Crystal & Symmetry & System & Theory & Remark & Result \\
\hline
ZnTe & F-43m & Cd on Zn's site, with the pure elements as reservoirs & HSE06 & not checked against measurements & defect formation energy at mid-gap 0.28 eV; preferred defect charge q with the electron chemical potential at mid-gap 0.00 e; defect formation energy at the valence band maximum (q = 0) 0.28 eV \\
P_Si + H near the HfO2/SiO2/Si0.75Ge0.25(001) interface, Si0.75Ge0.25 pseudomorphically strained to Si & - & 7.3 Å deep in Si0.75Ge0.25, from interface 1 at its top (001) face bordering SiO2 & HSE06 & one site in one model; the passivant doesn't stay bonded at the defect; its depth differs with its charge; not checked against measurements & energy gained by moving H from an interstitial site 6.6 Å into Si0.75Ge0.25 to the bound site, E_F at the gap centre of Si0.75Ge0.25 0.40 eV; energy gained by moving H from an interstitial site 6.6 Å into Si0.75Ge0.25 to the bound site, E_F at the conduction-band edge of Si0.75Ge0.25 0.49 eV \\
MoOCl3 + Al(C2H5)3 → MoO(C2H5)Cl2 + Al(C2H5)2Cl (gas-phase ligand exchange) & - & - & PW6B95-D3(BJ)//ωB97X-D3(BJ) & not checked against measurements & H(products) − H(reactants) at 298 K -96.4 kJ/mol \\
Mo((CH3)3CN)2(N(CH3)2)2 adsorbed on Si-terminated tetragonal MoSi2(112) precovered with 4.8 CH3 per nm² & - & 1.65 nm² cell & r2SCAN+rVV10//rev-vdW-DF2 & a rough estimate, and no saddle; the path's top lies elsewhere & penetration energy of the molecule through the preadsorbed layer vs. gas phase 2.75 eV \\
a-Ga-Zn-O (cation ratio Ga:Zn = 1:2) & - & Ga atom (bonded to 4 O; 3.34 Å from the defect) at an O vacancy holding one H (charge +1; as H on metal; the missing O was bonded to 1 Ga and 3 Zn; nearest metals Ga at 1.8 Å, Zn at 2.3 Å, Zn at 2.4 Å, Zn at 2.5 Å and Zn at 3.6 Å) & LAK on r2SCAN geometries & such values missed their lab check; a learned potential made the glass & ⁷¹Ga quadrupole coupling constant (C_Q) 23.5 MHz \\
α-quartz SiO2 & P3221 & Al on Si's site next to interstitial F, net spin 1 μB at charge +1 and 0 μB at charge 0 & DD-r2SCAN & the same atoms are lower as another defect & total mass-weighted distortion ΔQ (+1/0) 2.20 amu^½ Å; maximum displacement of any atom between the q = +1 and q = 0 geometries 0.17 Å \\
orthorhombic antipolar Hf0.5Zr0.5O2 (space group No. 61, Pbca) containing silver on 6.25% of its cation sites and charge-balancing oxygen vacancies on 4.69% of its O sites & - & stress-free, Hf15Zr15Ag2O61 SQS supercell, one configuration & r2SCAN & not checked against measurements & total energy difference with respect to the polar Pca2_1 polymorph -9.7 meV per formula unit \\
adlayer of vtms on Al/Cu-terminated θ-CuAl2(101) & - & 1.88 nm² cell, vtms: vinyltrimethylsilane, SiC5H12 & rev-vdW-DF2 & the surface itself rearranges & work function at a coverage of 3.2 per nm² 4.10 eV; adsorbate Bader charge, averaged over the adlayer, at 3.2 adsorbates/nm² -1.05 e \\
slab model of the antipolar orthorhombic Pbca HfO2 (010) surface (free-standing, 6 cation layers) & - & indexed with a = 10.0 Å, b = 5.2 Å, c = 5.0 Å, coverage of 2 H2O per 50 Å² on each surface & r2SCAN on r2SCAN+rVV10 geometries & the same calculation in r2SCAN+rVV10 missed its lab check; the bare film is only metastable & reaction energy per H2O taken up by the bare film (negative if exothermic) -2.368 eV \\
amorphous In-Ga-Zn oxide (In:Ga:Zn = 1:2:1) & - & O atom (bonded to 1 Ga and 2 Zn; to 1 In, 1 Ga and 2 Zn without the defect; 2.48 Å from the defect) at an O vacancy (charge +2; the missing O was bonded to 2 In, 1 Ga and 1 Zn; nearest metals Ga at 2.1 Å, In at 2.3 Å, Zn at 2.6 Å, In at 3.1 Å and Zn at 3.3 Å) & HSE06 on r2SCAN geometries & such values missed their lab check; a learned potential made the glass & nuclear quadrupole coupling constant C_Q of ¹⁷O 3.79 MHz \\
bond scission Si3H8* → SiH3SiH2SiH2* + H* on Ni/Si-terminated NiSi(111) bearing 1.9 coadsorbed dimethylaminopropoxide (dmap) per nm² & - & 1.54 nm² cell, dmap: 1-dimethylamino-2-propoxide & r2SCAN+rVV10//rev-vdW-DF2 & the same calculation in rev-vdW-DF2 missed its lab check on clean surfaces' barriers; the layer rearranges into a lower form than its reference; the layer has a lower arrangement that the search missed; getting through the layer probably has a higher barrier; no saddle, as the path falls straight to the products; the top lies below the separated reactants or products & height of the proposed path's energy maximum above the individually adsorbed products 1.24 eV \\
Si2N2O & Cmc21 & Ni on Si's site, net spin 3 μB at charge -1 and 2 μB at charge -2 & HISS & - & total mass-weighted distortion ΔQ (-1/-2) 1.72 amu^½ Å; maximum displacement of any atom between the q = -1 and q = -2 geometries 0.27 Å \\